DFT results

Q: What does r²SCAN+rVV10 give for HgGeSb2 (space group I-42d)?
A: The formation energy from the elements is 0.10 eV per atom.

Task: estimate the r2SCAN result for La2Zn2O5 (space group Cc).
Answer: formation energy from the elements -2.70 eV per atom